Task: estimate the r²SCAN result for B2GdRu2 (Fddd).
Answer: average vibrational frequency of the gadolinium atoms 94 cm⁻¹, average vibrational frequency of the ruthenium atoms 196 cm⁻¹ and average vibrational frequency of the boron atoms 521 cm⁻¹